Si3Ge:Mn (P-4m2, [Mn] = 7.5×10²⁰ cm⁻³, 6.25% of Ge sites), atomically ordered alloy, neutral dopants on a regular lattice, r2SCAN cell of the dopant-free crystal, SOC off
functional: r2SCAN meta-GGA
remark: not checked against measurements
Ec(0.33 of Γ→Z) − E_CBM in the undoped host: 0.189 eV
change upon doping in the energy offset from the CBM of the conduction valley at fractional position 0.33 on the path from Γ to Z: -0.040 eV

amorphous In-Ga-Zn oxide (In:Ga:Zn = 1:1:2), O atom (neighbours Zn at 1.92 Å (which has 3 O), Ga at 1.93 Å (4 O), Zn at 2.11 Å (5 O), In at 2.17 Å (6 O); 2.55 Å from the defect) at an O vacancy holding one H (charge -1; as H on metal; the missing O was bonded to 1 In, 1 Ga and 2 Zn; nearest metals In at 1.7 Å, Zn at 2.1 Å, Zn at 2.2 Å, Ga at 2.6 Å and Ga at 3.5 Å)
functional: r2SCAN ΔSCF
remark: not checked against measurements; a learned potential made the glass; metals trap two of the electrons, and in HSE06 such forms are almost never as stable as charge +1; without the cell's charged background, about 0.2 eV higher per unit of positive charge
O 1s XPS binding energy shift vs. the mean over O atoms in the defect-free film: -0.22 eV

clean (-111)-oriented monoclinic HfO2 surface, Si atom (bonded to H and 3 C) of intact adsorbed SiHMe3, coverage = 0.76/nm2
functional: r2SCAN on r2SCAN+rVV10 geometries
ground-state Bader charge of Si: 2.75 e
Bader charge on core-ionised Si, counting the hole's positive charge: 1.77 e
increase in the adsorbate's Bader electron population with the core hole (an overestimate of the charge transfer): 0.14

substitutional Al at the Si site near the interface between SiO2 and the polar faces of 4H-SiC, 1.3 Å into the amorphous SiO2 from interface 2, the C face, (000-1), of 4H-SiC against SiO2, at a site bonded to 1 C + 3 O
functional: HISS
remark: one site in one model; the same calculation in HSE06 missed its lab check
Et − Ev (+1/0), 4H-SiC: 0.37 eV
Et − Ev (0/-1), 4H-SiC: 0.67 eV

α-cristobalite SiO2(101) surface with 4.9 single silanol groups/nm², reaction O-H* + Ti(OMe)4 → O-Ti(OMe)3* + MeOH (first ligand exchange), cell area 1.63 nm²
functional: r2SCAN+rVV10
zero-point energy correction to the activation barrier from the adsorbed state: -0.05 eV
ΔE_ZPE of the TS, referenced to infinitely separated reactants: -0.03 eV
zero-point energy correction to the adsorption energy before reaction: 0.02 eV
change in zero-point energy from isolated reactants to isolated products: -0.02 eV

acid–base equilibrium [Ce(C2O4)(H2O)6]²⁺ ⇌ H⁺ + [Ce(C2O4)(OH)(H2O)5]⁺ in aqueous medium, ligand, in any protonation state: oxalate
functional: r2SCAN-D4/SMD//B3LYP-D4 with no outer waters and a literature proton hydration energy
remark: the same calculation in ωB97M-V/SMD missed its lab check; the method's mean absolute error on like measurements is 4.0 log units
acidity constant pK_a at 25 °C: -1.8

(111) surface of germanium with every outermost atom terminated by a single hydrogen atom, etch step (*Ge)SiHF2 → *GeH + SiF2(g) (SiF2 leaving), cell area 1.25 nm²
functional: rev-vdW-DF2//r2SCAN+rVV10
remark: r2SCAN+rVV10 missed its lab check on barriers
activation energy Ea: 2.21 eV

amorphous phase of In-Ga-Zn-O with 10:1:1 cation stoichiometry, In atom (bonded to 5 O at 2.03 to 2.30 Å), quenched structure 7, no defects
functional: HSE06 on r2SCAN geometries
remark: such values missed their lab check, which had only other elements; a learned potential made the glass
¹¹⁵In quadrupolar coupling constant C_Q: 312 MHz

Ga-Zn-O in the amorphous phase (Ga:Zn at. ratio 1:1), Zn atom (bonded to 4 O; 3.07 Å from the defect) at an O vacancy holding one H (charge +1; as H on metal; the missing O was bonded to 1 Ga and 3 Zn; nearest metals Ga at 1.9 Å, Zn at 2.1 Å, Zn at 2.7 Å, Ga at 2.8 Å and Zn at 3.1 Å)
functional: r2SCAN meta-GGA
remark: such values missed their lab check; a learned potential made the glass
⁶⁷Zn quadrupole coupling constant (C_Q): 23.0 MHz
EFG asymmetry parameter η: 0.84

H interstitial in an amorphous In-Ge mixed oxide (In:Ge = 5:1 by moles of metal), 155-atom model no. 4
functional: r2SCAN + transition-state theory
remark: a learned potential made the glass; the activation energy is too high, to judge by measurements on In-Ga-Zn oxides
log10(D [cm²/s]) (q = +1, T = 100 °C): -17.6
log10(D [cm²/s]) (q = +1, T = 200 °C): -14.3
log10(D [cm²/s]) (q = +1, T = 300 °C): -12.2
log10(D [cm²/s]) (q = +1, T = 400 °C): -10.8

bare (111)-oriented aluminum surface, ordered monolayer of the thiol C11H24OS (R-SH → RS* + ½ H2, R = 11-hydroxyundecyl), 4.84 molecules/nm², 1 per cell
functional: rev-vdW-DF2
gauche defect count of the molecular tails: 0 per cell
mean molecule–substrate bond count: 2 per molecule
mean S_ads–Al_surf bond length: 2.45 Å

gaseous Cr(CO)4(SMe2), name: tetracarbonyl(dimethyl sulfide)chromium
functional: ωB97X-D3(BJ)
ZPE correction: 3.073 eV

β-Si3N4(0001) with NH2 at 6.0 × 10¹⁴ cm⁻² and NH at 6.0 × 10¹⁴ cm⁻², reaction N-AlMeCl* + N2H4 → N-AlCl(NHNH2)* + CH4 (co-reactant's ligand exchange; following N-H* + AlMe2Cl → N-AlMeCl* + CH4; the grafted Al is bonded to one N and two NH2 of the surface), cell area 1.50 nm²
functional: RPBE//r2SCAN+rVV10
remark: r2SCAN+rVV10 missed its lab check on barriers
E(TS) − E(adsorbed reactants): 1.54 eV
energy of the transition state with respect to the infinitely separated reactants: 1.45 eV
backward activation energy from the adsorbed product complex: 1.95 eV

a Ga vacancy near the interface of Si3N4 on the polar faces of Al0.25Ga0.75N, 3.2 Å into the Al0.25Ga0.75N from interface 1, the metal face, (0001), of Al0.25Ga0.75N against Si3N4
functional: HISS
remark: one site in one model; shallow levels aren't counted; the defect moves or rebonds away from this site; a broken-symmetry spin state
lowest-energy charge state with the Fermi level at the Al0.25Ga0.75N valence band edge: 4 e
lowest-energy charge state with the Fermi level at the Al0.25Ga0.75N CBM: -3 e

H atom trapped in an O vacancy in amorphous In-Ga-Sn-Zn oxide (In:Ga:Sn:Zn = 2:1:1:2), Fermi level at the conduction band minimum (CBM), statistics over 12 possible electron trap sites
functional: DD-PBE0
remark: a learned potential made the glass; not checked against measurements
sites stable in the +1 charge state, as a share of all sites: 92 %
sites stable in the -1 charge state, as a share of all sites: 8 %

gas-phase reaction Ta(CH3)2Cl2I + HI → Ta(CH3)Cl2I2 + CH4
functional: transition-state theory with Eckart tunneling on r2SCAN-D4//ωB97X-D3(BJ)
remark: the same calculation in ωB97M-V missed its lab check on rates
log10 k at 100 °C (high-pressure limit, k in cm³ molecule⁻¹ s⁻¹): -18.7
log10 k at 200 °C (high-pressure limit, k in cm³ molecule⁻¹ s⁻¹): -17.7
log10 k at 300 °C (high-pressure limit, k in cm³ molecule⁻¹ s⁻¹): -17.1
log10 k at 400 °C (high-pressure limit, k in cm³ molecule⁻¹ s⁻¹): -16.6

cassiterite (tin dioxide), nearest-neighbor Zn_Sn–V_O pair, lowest-energy configuration for each charge state
functional: DD-r2SCAN
remark: the supercell may bias an open shell's anisotropy; not checked against measurements
∂E^f/∂ε_biax, (001) plane, tensile ε > 0, q = +1, EF = VBM: -33 meV/%
strain sensitivity of the defect formation energy under [100] uniaxial tensile stress, signed minimum over orientations (q = +1, Fermi level at VBM): -10 meV/%
upper limit over orientations of the formation energy vs. tensile strain slope, uniaxial stress along [100], charge +1, Fermi energy at the valence band edge: -4 meV/%

Pd at the Σ5 (210)[001] symmetric tilt grain boundary in fcc Rh, one solute atom per 0.81 nm²
functional: r2SCAN meta-GGA
remark: this method missed its lab check
segregation energy at the preferred site with respect to the substitutional position in bulk Rh (negative = exothermic): -0.42 eV

3C-silicon carbide (F-43m), nearest-neighbor Sb_Si–V_Si pair, at the lowest point of the migration energy curve
functional: DFT (PBEsol)
remark: not checked against measurements
relaxation volume ΔV_rel of the 0 charge state: -1.8 Å^3

single As vacancy near where Al2O3 meets the In-terminated (001) face of InAs, interface 1 (Al2O3 on the upper cation-terminated (001) face of InAs), 5.1 Å into InAs, bonded to 4 In
functional: HSE06 hybrid DFT
remark: one site in one model; this method missed its lab check
isotropic HFCC (115In) of the atom with the largest spin population, charge state -2: 2801.9 MHz

Ru(tmm)(CO)3 adsorbed on Ru(10-15) precovered with 8.9 O per nm², 1.69 nm² cell, tmm: trimethylenemethane
functional: RPBE//rev-vdW-DF2
remark: the same calculation in rev-vdW-DF2 missed its lab check on clean surfaces; the layer rearranges into a higher form than its reference, and a lower one may exist; an adsorbed state may be short-lived; it may split as it lands; the layer has a lower arrangement that the search missed; the search may have missed a lower arrangement of the layer
adsorption energy difference from the bare surface (positive if weaker): 2.15 eV

bixbyite indium(III) oxide (Ia-3), Na_In defect, C2 site of the In sublattice, net charge -2, ignoring scattering by free electrons and holes
functional: r2SCAN + T-matrix and Boltzmann transport
remark: this method missed its lab check on dopants that give free carriers; the defect's scattering is probably a little low; the change in the bonds probably reaches beyond the atoms calculated
n_defect for a 10% reduction in κL at 300 K: 1.1e+20 per cm³

bare (111)-oriented palladium surface, Cl atom (bonded to 3 Pd of the surface; one of 2 alike) of reacted Si2Cl6 (split into Cl3Si (on Pd), 2 × Cl (on Pd) and ClSi (on Pd)), coverage = 0.95/nm2
functional: r2SCAN ΔSCF on r2SCAN+rVV10 geometries
remark: its lab check passed, but had no case like this; other products may be lower
BE(Cl 2p3/2) relative to the Fermi edge with single-line experimental calibration: 197.87 eV

OsAl (Pm-3m), free-standing 0.21 nm thick (110) film, number of atomic layers N = 1
functional: PBEsol on rescaled r2SCAN geometries
remark: not checked against measurements; the relaxation wasn't fully converged
per-atom excess energy E_exc vs. bulk (0 K): 2.167 eV per atom
(E − E_bulk)/A at 0 K (A the nominal surface area): 2.74 J/m^2

Zr(CH3CH(CH2)CH3)Cl3* → ZrCl3* + CH3CH(CH2)CH3* on the Al-terminated D0_23-ZrAl3(110) surface
functional: harmonic transition-state theory on RPBE//rev-vdW-DF2
log10 k_fwd (s⁻¹) at 200 °C: 10.1
log10 k_fwd (s⁻¹) at 300 °C: 10.8
log10 k_fwd (s⁻¹) at 400 °C: 11.3
log10 of the reverse rate coefficient in s⁻¹ per surface site at 300 °C, for unit coverages of the reacting species: 9.9

the product complex of the gas-phase ligand exchange WOF4 + SiH2I2 → WOF3I + SiH2FI, singlet
functional: r2SCAN-D4//ωB97X-D3(BJ)
remark: not checked against measurements
H(298 K) − ΣH(free reactants, 298 K): -44.0 kJ/mol

In-Ga-O in the amorphous phase (In:Ga at. ratio 1:2), metal with a share of the trapped electrons at interstitial H (charge -1; with two electrons trapped on metals)
functional: r2SCAN ΔSCF
remark: not checked against measurements; a learned potential made the glass; some sites may ionize in a larger cell; some sites aren't minima in HSE06; most sites include a lasting rearrangement of the glass; most sites are probably less stable than at charge +1
In 3d binding energy shift scatter (1σ, 40 sites where the selected atom is In): 0.25 eV

K_i in amorphous Y2Si2O7, charge q = +1, EF − E_VBM = Eg/2, mean of the per-cell minimum-energy sites
functional: PBEsol on r2SCAN geometries
remark: not checked against measurements; a learned potential made the glass; the glass settled further in some cells
formation energy in the K-rich limit (bulk K reference): -1.90 eV
solution energy relative to a free K atom: -2.82 eV

oxidation of the Ge–Si bond in the SiGe cluster model Ge(OH)F2-SiH3 by H2O2 in aqueous solution, 3 extra explicit H2O, [etchant] = 1 M, multistep oxidation, not the lowest path found
functional: ωB97M-V/SMD//B3LYP-D4
remark: this method missed its lab check; rough, as a constrained structure stands in for a saddle; probably too high, as this functional overestimates saddles with a long O-O bond; ωB97M-V's barriers for Ge and SiGe are far above those from measured etch rates
Gibbs free energy barrier at 25 °C (largest rise from the reactants or any preceding minimum): 91.6 kJ/mol

zirconium nitride (Fm-3m), Bi diffusion via vacancies, N-site substitutional–vacancy pair, vacancy also on the N site
functional: r2SCAN meta-GGA
remark: this method missed its lab check
Ea for diffusion at constant cv: 2.80 eV

zinc blende Zn0.67Mg0.33O with In on 8.33% of the cation sites and compensating vacancies on 4.17% of the cation sites, stress-free, one quasi-random Zn26Mg16In4O48 cell
functional: HSE06 on r2SCAN+rVV10 geometries
remark: this method missed its lab check
theoretical band gap (counting any defect levels): 2.5 eV

monoclinic zirconium dioxide, Ta_Zr defect, total spin moment of 0 μB in the +1 charge state and 1 μB in the 0 charge state
functional: HSE06 hybrid DFT
remark: from an extrapolated curve; such values missed their lab check
energy released on relaxing charge state 0 from the equilibrium geometry of charge state +1 to its own: 0.75 eV
Huang–Rhys S of the final charge state 0 after a vertical transition at the geometry of charge state +1: 12